MS-B86bl predicts that the cobalt copper arsenide CoCuAs in No. 216 has a formation energy from the elements of 0.09 eV atom⁻¹. r²SCAN predicts that the strontium lithium selenide SrLi₂Se₂ in No. 15 (remark: doubtful: it includes the strain energy of another functional's geometry) has a formation energy from the elements of -1.70 eV atom⁻¹. GGA-PBEsol gives TaNiCo2 in P4/mmm a formation energy from the elements of -0.31 eV atom⁻¹. RPA@PBEsol predicts that intermetallic Sc₂MnRh₃ in No. 164 (remark: doubtful: it includes the strain energy of another functional's geometry) has a formation energy from the elements of -0.85 eV atom⁻¹. GGA-PBEsol predicts that GaCuSTe in No. 9 has a formation energy from the elements of -0.40 eV atom⁻¹. PET-OMat-S (machine-learned potential) gives TaPt2Al2Ge in I4/mmm a formation energy from the elements of -0.52 eV atom⁻¹. r²SCAN predicts that MoW₃S₆Se₂ in No. 156 (remark: doubtful: it includes the strain energy of another functional's geometry) has a formation energy from the elements of -0.86 eV atom⁻¹. PET-OMAD-S (machine-learned potential) predicts that MgHg2Zn2S5 in C2221 has a formation energy from the elements of -0.68 eV atom⁻¹. r²SCAN predicts that SnSi₄Ge₅ in No. 44 has a formation energy from the elements of 0.06 eV atom⁻¹. r²SCAN gives AlGa₅P₂Sb₄ in No. 5 a formation energy from the elements of -0.31 eV atom⁻¹. vdW-DF-cx predicts that the yttrium copper oxide YCuO₃ in No. 221 (remark: doubtful: it includes the strain energy of another functional's geometry) has a formation energy from the elements of -2.03 eV atom⁻¹. SevenNet-l3i5 (machine-learned potential) predicts that the scandium lanthanum selenide ScLaSe₃ in No. 11 has a formation energy from the elements of -1.82 eV atom⁻¹.